Simulation summary

formula, symmetry, case, functional, remark, net unpaired spin inside the atomic Voronoi polyhedron [electrons]
diamond cubic Si, Fd-3m, "Al on Si's site next to a vacancy of Si, charge -1, spin 1, about D3d symmetry, nucleus: Si with 4 Si at 2.34 to 2.36 Å, 2.35 Å from the atom with the most spin, mean of 12 alike", DD-PBE0 on HSE06 geometries, the ground state is unsure, 0.021
monoclinic HfO2, P21/c, "F on O's site next to interstitial F, charge +1, spin 1/2, on the O site with 3 Hf at a mean 2.08 Å, about C1 symmetry, nucleus: Hf with 7 O at 2.06 to 2.20 Å, 2.16 Å from the atom with the most spin", DD-PBE0 on HSE06 geometries, "a lower, rearranged state exists", -0.015